trigonal CaZn₂P₂ (P-3m1, No. 164) by G0W0 from r2SCAN => complexity factor of the holes by G0W0 1.2, hole mass by G0W0, in the lightest direction 0.38 mₑ, hole mass by G0W0, in the heaviest direction 0.70 mₑ, assured complexity factor of the holes by G0W0 1.2, assured density-of-states mass of the holes by G0W0 0.52 mₑ
HfSiO4 (I41/amd) by G0W0 from r2SCAN => complexity factor of the holes by G0W0 1.9, hole mass by G0W0, in the lightest direction 1.87 mₑ, hole mass by G0W0, in the heaviest direction 5.60 mₑ, assured complexity factor of the holes by G0W0 1.8, assured density-of-states mass of the holes by G0W0 3.13 mₑ
rhombohedral lanthanum gallate (R-3c, No. 167) by G0W0 from r2SCAN => complexity factor of the holes by G0W0 12.1, hole mass by G0W0, in the lightest direction 0.85 mₑ, hole mass by G0W0, in the heaviest direction 1.90 mₑ, assured complexity factor of the holes by G0W0 12.1, assured density-of-states mass of the holes by G0W0 7.07 mₑ
SrMgSi (Pnma) by G0W0 from r2SCAN => complexity factor of the holes by G0W0 1.6, hole mass by G0W0, in the lightest direction 0.31 mₑ, hole mass by G0W0, in the heaviest direction 0.56 mₑ, assured complexity factor of the holes by G0W0 1.6, assured density-of-states mass of the holes by G0W0 0.60 mₑ
calcite-type scandium borate by G0W0 from r2SCAN => complexity factor of the holes by G0W0 9.4, hole mass by G0W0, in the lightest direction 2.34 mₑ, hole mass by G0W0, in the heaviest direction 6.50 mₑ, assured complexity factor of the holes by G0W0 2.3, assured density-of-states mass of the holes by G0W0 4.56 mₑ
WZ indium arsenide by G0W0 from r2SCAN => complexity factor of the holes by G0W0 0.7, hole mass by G0W0, in the lightest direction 0.42 mₑ, hole mass by G0W0, in the heaviest direction 0.76 mₑ, assured complexity factor of the holes by G0W0 0.7, assured density-of-states mass of the holes by G0W0 0.40 mₑ